First-principles data

r²SCAN+rVV10//rev-vdW-DF2 gives γ-Cu₅Zn₈ (remark: not checked against measurements) a harmonic enthalpy of formation at 298 K of -0.130 eV/atom.

HSE gives the titanium interstitial (Tiᵢ) in 4H-CSi (4H polytype, charge +2, spin 1, about C3v symmetry, nucleus: Si with 4 C at 1.78 to 2.05 Å and 1 Ti at 2.22 Å, 2.22 Å from the atom with the most spin, mean of 3 alike) (remark: the isotropic part lacks core polarization) a principal ²⁹Si hyperfine value (smallest in size) of -3.37 MHz, a principal ²⁹Si hyperfine value (middle in size) of 5.72 MHz and a principal ²⁹Si hyperfine value (largest in size) of 6.27 MHz.